Relaxed structures from a DFT study of a free-standing (-111) film of 5 cation layers cut from monoclinic (P21/c) Hf0.5Zr0.5O2; Hf and Zr in alternate planes, with 4 × (O replaced by NH) on each face per 44 Å² cell

They can include metastable forms, forms that only their symmetry keeps from distorting, and reference structures, such as a clean host or a free molecule. Many lattices were held, and may come from another functional. Learned potentials proposed many of the starting structures, and made any amorphous part.

A film (8 H, 10 Hf, 8 N, 32 O and 10 Zr atoms), relaxed in r2SCAN+rVV10:
68
Lattice="6.7262 0 0 3.2387 6.5365 0 0 0 30.9" pbc="T T F"
H 8.181 5.146 6.985
H 0.247 0.227 7.103
H 8.365 3.514 7.062
H 5.749 3.565 7.093
N 8.496 4.382 7.572
N 0.349 0.157 8.119
N 5.591 3.638 8.098
O 3.394 2.411 8.683
Zr 3.652 4.535 8.762
Hf 5.43 1.607 9.024
O 7.323 6.513 8.962
Zr 2.097 0.967 9.279
Hf 7.081 4.493 9.424
N 7.327 2.333 9.779
O 5.156 5.423 10.016
O 2.347 4.666 10.29
O 5.074 1.882 10.966
O 2.388 1.132 11.396
O 6.892 4.333 11.595
Zr 7.116 2.096 11.863
O 0.196 0.05 12.075
Hf 5.373 5.68 12.193
Zr 8.856 5.032 12.343
O 4.07 4.112 12.406
Hf 3.858 2.094 12.622
O 7.342 6.449 12.949
O 1.907 3 13.116
O 5.769 2.267 13.464
O 5.158 6.015 14.185
O 9.103 5.262 14.561
O 3.619 1.859 14.756
Zr 7.106 6.186 15.091
Hf 2.131 3.261 15.327
O 6.934 4.149 15.251
O 7.556 1.682 15.544
Zr 5.618 2.584 15.478
Hf 3.875 6.202 15.772
O 4.102 4.005 16.084
O 5.392 0.581 16.299
O 5.791 6.346 16.644
O 1.945 3.541 17.348
O 5.855 2.839 17.708
O 3.625 5.951 17.917
Zr 3.887 3.748 18.206
Hf 5.617 0.815 18.501
O 3.708 1.732 18.462
Zr 2.363 0.179 18.703
O 7.557 5.767 18.683
Hf 7.358 3.749 18.913
O 0.812 1.582 19.235
O 5.392 4.64 19.455
O 2.582 3.988 19.847
O 5.447 0.975 20.568
N 2.539 0.376 20.848
O 7.132 3.493 21.027
Zr 0.687 1.259 21.442
Hf 5.617 4.921 21.544
Zr 2.359 4.209 21.822
O 4.354 3.32 21.889
Hf 4.049 1.239 22.033
O 3.739 5.776 22.111
N 7.356 5.591 22.709
N 2.149 2.249 22.79
N 5.888 1.424 23.288
H 7.484 5.552 23.723
H 1.85 2.291 23.764
H 5.979 2.305 23.786
H 6.193 0.686 23.915

A film (8 H, 10 Hf, 8 N, 32 O and 10 Zr atoms), relaxed in r2SCAN+rVV10:
68
Lattice="6.7262 0 0 3.2387 6.5365 0 0 0 30.9" pbc="T T F"
H 8.185 5.141 7.011
H 0.249 0.218 7.13
H 8.368 3.509 7.085
H 5.753 3.551 7.119
N 8.499 4.375 7.597
N 0.354 0.146 8.146
N 5.597 3.628 8.123
O 3.399 2.396 8.693
Zr 3.658 4.523 8.784
O 7.334 6.502 9.004
Hf 5.435 1.598 9.053
Zr 2.101 0.959 9.303
Hf 7.087 4.481 9.449
N 7.332 2.324 9.803
O 5.161 5.414 10.039
O 2.357 4.639 10.316
O 5.078 1.893 10.991
O 2.394 1.13 11.419
O 6.898 4.328 11.62
Zr 7.122 2.092 11.889
O 0.2 0.045 12.085
Hf 5.379 5.678 12.212
O 4.08 4.112 12.443
Zr 8.863 5.025 12.362
Hf 3.862 2.095 12.65
O 7.353 6.448 12.964
O 1.913 2.998 13.139
O 5.777 2.253 13.496
O 5.169 6.036 14.201
O 9.108 5.27 14.578
O 3.622 1.863 14.782
Zr 7.123 6.195 15.096
O 6.942 4.158 15.262
Hf 2.138 3.267 15.367
Zr 5.625 2.597 15.507
O 0.839 1.69 15.589
Hf 3.871 6.207 15.779
O 4.118 4.017 16.091
O 5.393 0.593 16.314
O 5.803 6.342 16.658
O 1.962 3.561 17.375
O 5.865 2.861 17.761
O 3.627 5.966 17.905
Zr 3.891 3.766 18.23
O 3.708 1.734 18.434
Hf 5.627 0.834 18.516
Zr 2.38 0.184 18.655
O 7.574 5.791 18.739
Hf 7.37 3.767 18.992
O 0.848 1.549 19.251
O 5.379 4.727 19.476
O 2.647 3.977 19.873
O 5.398 1.117 20.561
O 2.607 0.433 20.837
N 7.151 3.528 21.084
Zr 7.392 1.368 21.436
Hf 5.644 4.898 21.563
Zr 2.313 4.245 21.842
O 3.712 5.861 21.946
Hf 4.089 1.309 22.086
O 4.376 3.403 22.077
N 7.325 5.721 22.747
N 2.182 2.203 22.786
N 5.916 1.467 23.296
H 1.972 2.271 23.782
H 6.043 2.339 23.799
H 7.435 5.631 23.759
H 6.234 0.708 23.889

A film (8 H, 10 Hf, 8 N, 32 O and 10 Zr atoms), relaxed in r2SCAN+rVV10:
68
Lattice="6.7262 0 0 3.2387 6.5365 0 0 0 31.1" pbc="T T F"
H 8.268 4.836 6.996
H 0.189 0.273 7.303
H 1.781 3.292 7.397
H 7.413 6.475 7.643
N 8.539 4.238 7.769
N 0.317 0.266 8.318
O 5.574 3.557 8.403
N 3.966 0.034 8.637
Zr 3.693 4.588 9.052
Hf 5.375 1.678 9.212
O 3.423 2.532 9.232
Zr 2.1 0.914 9.427
Hf 7.033 4.557 9.551
O 7.313 2.386 9.977
N 5.224 5.518 10.173
O 8.961 4.911 10.434
O 5.142 1.736 11.177
O 2.349 1.204 11.59
O 6.897 4.271 11.772
Zr 7.109 2.088 12.102
Hf 5.374 5.675 12.322
O 0.209 0.056 12.354
O 4.045 4.085 12.471
Zr 8.84 5.034 12.52
Hf 3.846 2.089 12.8
O 7.322 6.437 13.11
O 1.899 3.015 13.329
O 5.768 2.293 13.65
O 5.159 5.956 14.372
O 9.09 5.254 14.746
O 3.619 1.852 14.919
Zr 7.087 6.167 15.265
Hf 2.124 3.254 15.52
O 6.931 4.136 15.472
O 7.549 1.668 15.71
Zr 5.608 2.572 15.68
Hf 3.874 6.19 15.945
O 4.089 3.988 16.275
O 5.381 0.575 16.482
O 5.785 6.354 16.826
O 1.938 3.52 17.544
O 5.847 2.828 17.897
O 3.619 5.942 18.096
Zr 3.876 3.739 18.399
Hf 5.609 0.801 18.685
O 3.702 1.723 18.655
Zr 2.354 0.171 18.887
O 7.547 5.755 18.866
Hf 7.349 3.739 19.104
O 0.802 1.571 19.423
O 5.383 4.633 19.642
O 2.572 3.985 20.037
O 5.44 0.961 20.754
N 2.53 0.367 21.034
O 7.122 3.484 21.216
Zr 0.678 1.249 21.631
Hf 5.607 4.914 21.732
Zr 2.349 4.199 22.014
O 4.344 3.311 22.072
Hf 4.041 1.23 22.217
O 3.731 5.766 22.304
N 7.346 5.582 22.897
N 2.141 2.24 22.979
N 5.879 1.418 23.475
H 7.473 5.546 23.911
H 1.842 2.278 23.953
H 5.969 2.3 23.971
H 6.183 0.681 24.104

A film (8 H, 10 Hf, 8 N, 32 O and 10 Zr atoms), relaxed in r2SCAN+rVV10:
68
Lattice="6.7262 0 0 3.2387 6.5365 0 0 0 31" pbc="T T F"
H 8.169 5.121 7.02
H 8.359 3.493 7.117
H 5.754 3.518 7.157
H 0.239 0.278 7.256
N 8.488 4.366 7.618
N 5.599 3.602 8.162
N 0.281 0.184 8.276
O 3.385 2.404 8.75
Zr 3.635 4.526 8.828
O 7.276 6.507 8.982
Hf 5.374 1.595 9.089
Zr 2.129 0.937 9.424
Hf 7.064 4.515 9.478
O 7.305 2.37 9.815
O 5.156 5.375 10.053
O 2.315 4.644 10.324
O 5.13 1.889 11.008
N 2.345 1.158 11.439
O 6.891 4.307 11.62
Zr 7.134 2.076 11.977
O 0.152 0.023 12.127
Hf 5.363 5.702 12.251
O 4.052 4.088 12.435
Zr 8.844 5.005 12.42
Hf 3.821 2.077 12.674
O 7.338 6.418 13.014
O 1.873 3.019 13.232
O 5.788 2.202 13.538
O 5.145 6.009 14.248
O 9.098 5.262 14.632
O 3.609 1.861 14.811
Zr 7.105 6.182 15.142
O 6.921 4.149 15.313
Hf 2.123 3.26 15.431
Zr 5.605 2.583 15.545
O 7.553 1.679 15.64
Hf 3.856 6.2 15.833
O 4.1 4 16.164
O 5.368 0.581 16.364
O 5.794 6.35 16.71
O 1.918 3.585 17.438
O 5.874 2.816 17.762
O 3.609 5.978 17.953
Zr 3.906 3.761 18.305
Hf 5.613 0.833 18.559
O 3.706 1.739 18.557
Zr 2.363 0.134 18.718
O 7.591 5.789 18.796
Hf 7.317 3.763 19.003
O 0.816 1.552 19.363
N 5.385 4.687 19.54
O 2.559 3.947 19.974
O 5.406 1.091 20.654
O 2.578 0.448 20.932
O 7.121 3.473 21.167
Zr 0.656 1.306 21.504
Hf 5.597 4.895 21.556
Zr 2.346 4.239 21.899
Hf 4.082 1.291 22.142
O 4.365 3.383 22.144
O 3.733 5.838 22.062
N 7.383 5.663 22.719
N 2.144 2.216 22.839
N 5.896 1.456 23.377
H 7.439 5.559 23.736
H 1.95 2.316 23.835
H 6.023 2.334 23.869
H 6.22 0.707 23.98
